DFT results

triclinic copper(II) chromate in P$\bar{1}$, No. 2 by Boltzmann equation in r2SCAN+U (remark: without scattering by spins) => r2SCAN+U Boltzmann-transport phonon thermal conductivity anisotropy factor (highest/lowest direction) at T = 300 K 3.86, κ$_{lat}$ along the lowest-conductivity axis (T = 300 K, BTE, r²SCAN+U) 1.74 W m-1 K-1, orientation-averaged phonon thermal conductivity at T = 300 K from r²SCAN+U Boltzmann transport calculations 4.43 W m-1 K-1, orientationally averaged lattice contribution to the thermal conductivity for a crystallite size of 50 nm at 300 K (DFT+U, r2SCAN functional) 2.9 W m-1 K-1
VO in Pmmn by Boltzmann equation in r2SCAN+U (remark: without scattering by spins) => r2SCAN+U Boltzmann-transport phonon thermal conductivity anisotropy factor (highest/lowest direction) at T = 300 K 1.32, r2SCAN+U phonon thermal conductivity at 300 K in the direction of poorest heat conduction 55.6 W m-1 K-1, orientation-averaged phonon thermal conductivity at T = 300 K from r²SCAN+U Boltzmann transport calculations 63.84 W m-1 K-1